Simulation summary

CsLiS [P4/nmm] / HSE06 hybrid DFT / calculated VBM–CBM gap 3.7 eV
K2HfCl2I4 [C2/m], +2.4% uniaxial strain parallel to [001] / DFT (PBEsol) / average high-frequency dielectric constant 3.953 / zero-frequency electronic refractive index (directional average) 1.988
L12 CoPt3, shear strain of +3.6% between the [110] and [001] directions / r2SCAN meta-GGA (remark: doubtful) / density of states within about 0.2 eV of the Fermi energy 0.791 states/eV per atom / avg. Fermi velocity vF 4.155 10⁵ m/s / electron spin polarization in an energy window around EF -14.14 %
Si7C [Pmm2] / HSE03 / average volume per atom 17 Å3/atom
BaScS2F [P4/mmm] / r2SCAN meta-GGA / harmonic average of the effective mass of holes over crystal directions 0.535 m₀
CaZn3Al [I4mm] / DFT (PBEsol) / bulk elastic modulus 62 GPa
Mg2SiO4 (magnesium orthosilicate) [Cmc21], +1.2% (001) biaxial strain / r2SCAN+D3(BJ) / calculated minimum vertical band gap 5.600 eV; vs measured: unstrained Mg2SiO4 (forsterite, Pnma): band gap 8.4 eV (single crystal)
ordered Zn0.5Cd0.5S0.25Se0.5Te0.25 [Cm] / optB88-vdW / me* 0.08 m₀
ZnMoN2 [P63/mmc], -0.75% biaxial strain in the (10-10) plane / DFT-LDA / strain energy 1.917 meV per atom / average in-plane stress (tensile positive) -4.364 GPa
K2NaBi [P63/mmc], -2% biaxial strain in the (0001) plane / HSE06 hybrid DFT / average volume per atom 39 Å3/atom
NbPtS3Se [P3m1] / HSE06+D3(BJ) / density of states within about 0.2 eV of the Fermi energy 0.398 states/eV per atom
In5AlP6 [P3m1] / r2SCAN+SOC / formation energy from the elements -0.4 eV/atom
ordered Sc0.5Al0.5N [P4/mmm] / MGGAC / calculated minimum vertical band gap 1.424 eV
Zr3P4 [I-43d] / HISS / calculated VBM–CBM gap 0.0 eV
ordered Li3Sb0.5As0.5 [P4/nmm], (2,2) superlattice / WC / formation energy from the elements -0.7 eV/atom
CaGaAsO [P63mc] / r2SCAN meta-GGA / ρ 4.418 g cm⁻³ / nearest-neighbor distance averaged over all atoms 2.126 Å / cell parameter a 3.897 Å / lattice parameter c 11.47 Å / Ga-site bond distance averaged over the first neighbor shell 1.869 Å